When the (101) facet of tetragonal BaRh₂GeP (I4mm) (terminated by P over Rh and, on the other side, terminated by Ge over Rh) is calculated with r2SCAN, the mean surface energy γ is 1.17 J m⁻² and the average of the principal surface stresses (mean of both faces, tension positive) is 0.9 N/m.
We ran HSE06 on the (100) facet of cubic LaAlO₃ (Pm-3m) (terminated by a half-occupied layer of LaO over AlO₂, from the bulk band edges) and found that its ionization potential (IP) is 4.75 eV.
When the (001) facet of tetragonal Sc₅SiTe₄ (I4/m) (terminated by Sc₅SiTe₄ over Sc₅SiTe₄) is calculated with r2SCAN, the isotropic surface stress f (tensile positive) is 1.6 N/m.
We ran r2SCAN on the (101) facet of tetragonal SrRu₂Zn₂B (P4/mmm) (terminated by Zn over SrRu) and found that its electron work function is 3.48 eV.
We ran HSE06 on a configurationally random alloy of SrCu₀.₂₅Ag₀.₇₅As (P6₃/mmc) and found that its M-point conduction band edge relative to the VBM is 0.87 eV.
When a dilute Sb impurity in tetragonal Zr₃Te (I-4) is calculated with r2SCAN (remark: it replaces Te; with a chemical potential of -2.31 eV for the replaced atom), the heat of solution with respect to the pure elemental solute is -2.33 eV.
We ran HSE06 on Li on Nb's site in Li2TaNbO6 (R3) and found that its E(0/+1) - E_VBM is 1.65 eV, its E_CBM - E(0/+1) is 3.50 eV, its E(-4/0) - E_VBM is 2.07 eV and its E_CBM - E(-4/0) is 3.08 eV.
When the (001) facet of monoclinic PbTi₂O₆ (C2/m) (terminated by O over Ti, from the bulk band edges) is calculated with HSE06, the electron affinity is 5.92 eV.